Simulation summary

WRuCo2 [I-4m2, no. 119] by DFT (LDA) (remark: doubtful: it includes the strain energy of another functional's geometry) -> ΔEf 0.02 eV/atom
IrGe2 [Pnnm, no. 58] by hybrid DFT (HSE06) -> ΔEf -0.32 eV/atom
Zr3InC [Pm-3m, no. 221] by DFT (PBEsol) -> ΔEf -0.62 eV/atom
Rb2HfIBr5 [I4mm, no. 107] by DFT (PBEsol) -> ΔEf -1.71 eV/atom
In4N3P [Cm] by PBEsol+D3 (remark: doubtful: it includes the strain energy of another functional's geometry) -> ΔEf 0.01 eV/atom
TiTaInC [P-6m2] by r2SCAN+SOC -> ΔEf -0.70 eV/atom
Au2ZnGeS4 [I-42m] by rev-vdW-DF2 -> ΔEf -0.29 eV/atom
In5GaAs2Sb4 [C2, no. 5] by DFT (PBEsol) -> ΔEf -0.11 eV/atom
Hg5SSeTe3 [Cm] by DFT (r2SCAN) -> ΔEf -0.20 eV/atom
TiPtAl2 [Fm-3m, no. 225] by PET-OMat-S (machine-learned potential) -> ΔEf -0.62 eV/atom
YPd2Al3 [P6/mmm, no. 191] by r2SCAN+SOC -> ΔEf -0.91 eV/atom
Lu2C3N6 [C2/m, no. 12] by optB88-vdW -> ΔEf -0.97 eV/atom
Sc2MoAl2Ga [C2/m, no. 12] by DFT (PBEsol) -> ΔEf -0.45 eV/atom
Mg3ZnO2S2 [C2] by DFT (PBEsol) -> ΔEf -1.75 eV/atom
KAuS [Pnma] by DFT (PBEsol) -> ΔEf -0.74 eV/atom
Sn3GeS2Se6 [P3m1, no. 156] by rVV10 -> ΔEf -0.28 eV/atom